Simulation summary

[RPBE on r²SCAN geometries] hexagonal titanium boride TiB2 in P6/mmm, vacancy-assisted Nb migration, substitutional on the Ti site, paired with V_Ti (remark: the same calculation in r2SCAN missed its lab check; may not be converged with the cell's size): E_a for diffusion at constant c_v = 6.81 eV
[r2SCAN] diamond cubic Si in Fd-3m, Bi on Si's site next to interstitial Cl, net spin 1 μB at charge +1 and 0 μB at charge 0 (remark: it has rearranged away from the named sites; one charge is never the lowest (negative U); the pair isn't bound at some charges; such barriers missed their lab check, and real ones can be far lower): nonradiative electron capture barrier in the Marcus approximation, charge state +1 before capture = 0.44 eV, classical hole capture barrier at charge 0 from the configuration coordinate diagram = 0.08 eV, Marcus-theory energy barrier to hole capture, initial charge 0 = 0.03 eV
[r²SCAN on r²SCAN+rVV10 geometries] fluorinated m-HfO2(-111) at a coverage of 18.3 F atoms nm⁻², Mg atom (bonded to 6 C, and to F of the surface) of intact adsorbed MgCp2, adsorbed at a surface density of 0.76 × 10¹⁴ per cm² (remark: the surface is metastable, as it has a lower form; partly dissociated, with a bond stretched by over 18%; a bond of the surface opens): Bader effective charge of magnesium in the ground state = 1.66 e, final-state partial charge on Mg from Bader analysis, including the charge of the core hole = 2.10 e, change in adsorbate Bader electron population from the ground state to the core-hole state (overestimates electron transfer) = 0.13
[HSE06] α-quartz SiO2 in P3221, C-K pair (C_{O}–K_{i}), lowest-energy configuration for each charge state (remark: the supercell may bias an open shell's anisotropy; depends on the cell's size; not checked against measurements): variation in defect formation energy with Fermi level at the top of the valence band, charge state +1, isotropic volume change of -1.5% = 126 meV, variation in defect formation energy with Fermi level at the top of the valence band, charge state +1, isotropic volume change of +1.5% = -110 meV, formation enthalpy change of the defect in charge state +1 with -2% equibiaxial strain in the (001) plane, Fermi energy at the valence-band edge = 359 meV, formation enthalpy change of the defect in charge state +1 with uniaxial loading along [100] to -1% strain, preferred orientation, Fermi energy at the valence-band edge = 56 meV, formation enthalpy change of the defect in charge state +1 with uniaxial loading along [100] to +1% strain, preferred orientation, Fermi energy at the valence-band edge = -105 meV